Computed values

zinc on the silicon site near the interface of a-SiO2 on a-InGaZnO4, d = 2.3 Å from interface 1 into a-SiO2, local coordination 4 × O; HSE06 (remark: one site in one model; this method missed its lab check); isotropic 17O hyperfine parameter at the most spin-polarized atom in charge state +2: -42.7 MHz
Ga vacancy with added H near the interface of amorphous HfO2 on amorphous InGaZnO4, a-InGaZnO4 side of interface 1, d = 1.0 Å; HSE06 (remark: one site in one model; its depth differs with its charge; this method missed its lab check); isotropic 17O hyperfine parameter at the most spin-polarized atom in charge state +1: -45.9 MHz
substitutional C at the Si site near the interface between SiO2 and the polar faces of 4H-SiC, 2.3 Å into amorphous SiO2 from interface 2 (C face, (000-1), of 4H-SiC), site bonded to 4 O; HSE06 (remark: one site in one model; this method missed its lab check); isotropic 17O hyperfine parameter at the most spin-polarized atom in charge state +1: -39.4 MHz
near-interfacial Cl_i defect in an a-HfO2/a-In3GaZn2O8 stack, depth 0.3 Å in amorphous In3GaZn2O8 measured from interface 2, bonds to 1 O and 1 Zn in the +1 charge state and to 2 Hf and 1 Zn in the -1 state; HSE06 (remark: one site in one model; this method missed its lab check); isotropic 17O hyperfine parameter at the most spin-polarized atom in charge state 0: -55.4 MHz
In on Hf's site near the interface of amorphous HfO2 on amorphous InGa3Zn2O8, 2.2 Å into the amorphous HfO2 from interface 2, at a site bonded to 6 O; HSE06 (remark: one site in one model; this method missed its lab check); isotropic 17O hyperfine parameter at the most spin-polarized atom in charge state 0: -48.6 MHz
an O vacancy with added 2 F near the interface of amorphous La2O3 on amorphous HfO2, 0.5 Å into the amorphous HfO2 from interface 1; HSE06 (remark: one site in one model; its depth differs with its charge; this method missed its lab check); isotropic 17O hyperfine parameter at the most spin-polarized atom in charge state +1: -64.2 MHz
near-interfacial O_i defect in an a-Al2O3/a-SiO2 stack, in amorphous SiO2, 0.7 Å from interface 2, coordinated by 1 Al and 1 Si in charge state +1 and by 1 Al and 1 Si in charge state -2; HSE06 (remark: one site in one model; the defect moves or rebonds away from this site; its depth differs with its charge; this method missed its lab check); isotropic 17O hyperfine parameter at the most spin-polarized atom in charge state -1: -82.0 MHz